Crystal	Symmetry	Functional	Result
Hg3HfTe2F6	P-3m1, trigonal	HSE06	calculated band gap 3.31 eV
Ni2RhPd	Pmmm	r2SCAN	colour CIELAB (L*) 88; colour CIELAB (a*) 1; colour CIELAB (b*) 3; colour CIELAB (C*) 3
KAm2NbO6	C2/m, monoclinic	r2SCAN	energy above hull 0.0 meV/atom; cohesive energy 5.91 eV/atom; density 7.96 g/cm³; formation energy with spin-orbit coupling -3.048 eV/atom
CrRu3Ga2	P4/mmm	r2SCAN	quadrupole coupling size (Ga) 4.49 MHz; highest NQR line (Ga) 2.24 MHz